Si1 Ta1 Zr1 (space group P-62m, no. 189)
functional: SevenNet-l3i5 (machine-learned potential)
remark: without LO-TO splitting
highest Γ-point phonon frequency: 411 cm-1

Al1 Ga1 (space group R-3m, no. 166), -1.5% biaxial strain in the (0001) plane
functional: DFT (LDA)
remark: doubtful: the k-mesh, or the interpolation on it, may be too coarse; without LO-TO splitting
highest Γ-point phonon frequency: 259 cm-1

LuMgSn2 (space group P4/nmm)
functional: PET-OMAD-S (machine-learned potential)
remark: without LO-TO splitting
highest Γ-point phonon frequency: 264 cm-1

Au1 Cu1 In2 Ni2 (space group P-6m2, no. 187)
functional: DFT (PBEsol)
remark: without LO-TO splitting
highest Γ-point phonon frequency: 221 cm-1

Co4 Ge3 Hf1 (space group I4/mmm, no. 139)
functional: DFT (r2SCAN)
remark: doubtful: it relaxed to a cell whose proportions differ from the given one's by over 8%; without LO-TO splitting
highest Γ-point phonon frequency: 247 cm-1

Co4 Fe5 Ni1 (space group P4/mmm, no. 123)
functional: EAM (force field)
remark: without LO-TO splitting
highest Γ-point phonon frequency: 286 cm-1

Sn3HgZn3S7 (space group R3m)
functional: PET-OMat-S (machine-learned potential)
remark: without LO-TO splitting
highest Γ-point phonon frequency: 298 cm-1

N2 Se1 U2 (space group P-3m1, no. 164)
functional: DFT (PBEsol)
remark: without LO-TO splitting
highest Γ-point phonon frequency: 424 cm-1

Au1 Pt3 Zn4 (space group P4/mmm, no. 123)
functional: MACE-MPA-0 (machine-learned potential)
remark: without LO-TO splitting
highest Γ-point phonon frequency: 186 cm-1

Pb3 S2 Se2 Zn1 (space group P3m1, no. 156)
functional: MACE-MPA-0 (machine-learned potential)
remark: without LO-TO splitting
highest Γ-point phonon frequency: 242 cm-1

Ag1 Au1 O2 (space group R-3m, no. 166)
functional: SevenNet-l3i5 (machine-learned potential)
remark: without LO-TO splitting
highest Γ-point phonon frequency: 487 cm-1

Ag1 Au2 Co1 In1 (space group P3m1, no. 156)
functional: MACE-MPA-0 (machine-learned potential)
remark: without LO-TO splitting
highest Γ-point phonon frequency: 187 cm-1